DFT results

* H interstitial in amorphous In-Sn-Zn-O (In:Sn:Zn = 4:1:1), electron chemical potential at the CBM, ½H2 as the reservoir: HSE06 (relaxed in HSE06) (remark: a learned potential made the glass; not checked against measurements) sample-to-sample standard deviation of the lowest-energy-site formation energy, charge state +1 0.13 eV, between-sample standard deviation of the formation energy at the energetically most favorable site for charge -1, with the -1 state restricted to the hydride 0.19 eV